Calculated properties

compound; functional; remark; result
decomposition of surface-bound AlH2Cl to surface-bound AlH2 and chlorine adatom on Mo(110); harmonic transition-state theory on optB88-vdW//rev-vdW-DF2; "the same calculation in rev-vdW-DF2 missed its lab check on barriers; no saddle, as the path falls straight to the products"; "base-10 logarithm of the forward reaction rate constant in s⁻¹ at 200 °C 12.1; base-10 logarithm of the forward reaction rate constant in s⁻¹ at 300 °C 12.1; base-10 logarithm of the forward reaction rate constant in s⁻¹ at 400 °C 12.1; log10(k_rev/s⁻¹) at 300 °C, per site at unit coverages 10.3; log10 of the fraction of gas-phase collisions with the surface that lead to reaction at 300 °C 0.0"
the reaction Ru(CH3)Cp(CO)2* + O* → Ru(CH3)Cp(CO)* + CO2* on Ru(0001); harmonic transition-state theory on rev-vdW-DF2; "this method missed its lab check on barriers; a lower path, on which other bonds change too, may exist"; "log10 of the forward rate coefficient in s⁻¹ per surface site at 200 °C, for unit coverages of the reactants -6.1; log10 of the forward rate coefficient in s⁻¹ per surface site at 300 °C, for unit coverages of the reactants -2.8; log10 of the forward rate coefficient in s⁻¹ per surface site at 400 °C, for unit coverages of the reactants -0.5; log10(k_rev/s⁻¹) at 300 °C, per site at unit coverages 4.4"